Computed values

HSE06+SOC predicts that the interface of Ge with Hg₀.₁₂₅Zn₀.₈₇₅S₀.₃₁₂₅Se₀.₆₈₇₅ on a (110) GaAs substrate (remark: this method failed a lab check: barrier for electrons) has a conduction band offset of Hg₀.₁₂₅Zn₀.₈₇₅S₀.₃₁₂₅Se₀.₆₈₇₅ with respect to Ge of -0.180 eV.
r²SCAN+rVV10 with HSE06 band edges predicts that the fcc Ag (110)/tetragonal MgSiAs₂ (101) interface (remark: this method failed a lab check: a barrier's change between two metals on one substrate) has a Schottky barrier to the conduction band of 0.797 eV and a Schottky barrier to the valence band of 0.960 eV.
r²SCAN+rVV10 gives the trigonal Sb₂Te (0001)/cubic InAs (111)A interface a minimum interfacial distance of 3.00 Å and an interface dipole of -0.0199 eV.
r²SCAN+rVV10 gives the cubic ThN (111)/6H SiC (0001)B interface a minimum interfacial distance of 2.48 Å and an interface dipole of -1.51 eV.
r²SCAN+rVV10 predicts that the monoclinic Ni₃Sn₄ (001)/tetragonal ThOS (001) interface has a minimum interfacial distance of 2.25 Å and an interface dipole of -0.386 eV.
r²SCAN+rVV10 with HSE06 band edges gives the orthorhombic BiInO₃ (010)/chalcopyrite CuAlTe₂ (110) heterointerface a valence band offset of BiInO₃ with respect to CuAlTe₂ of -1.98 eV and a conduction band offset of BiInO₃ with respect to CuAlTe₂ of -0.252 eV.
r²SCAN+rVV10 gives the orthorhombic GeSe (100)/hexagonal GaS (0001) interface an ideal work of separation of 0.272 J/m², a minimum interfacial distance of 3.39 Å and an interface dipole of 0.0744 eV.
r²SCAN+rVV10 predicts that R-3m NaHoS2(10-14) on Pm-3m SrTiO3(100) has an ideal work of separation of 1.79 J/m², a minimum interfacial distance of 2.38 Å and an interface dipole of 0.373 eV.
a dielectric-dependent hybrid+SOC gives the interface of KNb₀.₇₅Ta₀.₂₅O₃ with BaTiO₃ on a (001) Ba₀.₅Pb₀.₅Hf₀.₂₅Sn₀.₇₅O₃ substrate a valence band offset of KNb0.75Ta0.25O3 with respect to BaTiO3 of -0.0646 eV, a calculated band gap E_g of KNb0.75Ta0.25O3 of 2.79 eV and a calculated band gap E_g of BaTiO₃ of 3.00 eV.
r²SCAN+rVV10 gives the rhombohedral InSe (0001)/rhombohedral MgAl₂Se₄ (0001) interface an ideal work of separation of 0.248 J/m², a minimum interfacial distance of 3.86 Å and an interface dipole of 0.0277 eV.
HSE06 with r²SCAN's spin-orbit shift predicts that a bilayer with MoSSe on top of WTe₂ has a calculated band gap E_g of WTe₂ of 1.14 eV and a calculated band gap E_g of MoSSe of 1.94 eV.
r²SCAN+rVV10 with HSE06 band edges gives I-42d AgAlTe2(110) on P-3m1 Pr2O3(01-11) (remark: 4f levels left out) a valence band offset of AgAlTe₂ with respect to Pr₂O₃ of 2.25 eV and a conduction band offset of AgAlTe₂ with respect to Pr₂O₃ of -0.983 eV.
r²SCAN+rVV10 predicts that the hexagonal Sr (0001)/tetragonal Cs₂HgO₂ (101) interface, lattice match 3 has a minimum interfacial distance of 2.32 Å and an interface dipole of 1.95 eV.
r²SCAN+rVV10 predicts that Pm-3m CoGa(110) on Fm-3m K2O(111) has a minimum interfacial distance of 3.30 Å and an interface dipole of 2.86 eV.
r²SCAN+rVV10 gives Cmcm CaSO4(001) on R-3 MgPSe3(0001) an ideal work of separation of 0.232 J/m², a minimum interfacial distance of 2.96 Å and an interface dipole of 0.179 eV.
HSE06 hybrid DFT gives zinc-blende InP (space group F-43m) a calculated band gap E_g of 1.42 eV. Experiment gives InP (F-43m) a band gap of 1.35 eV (300 K).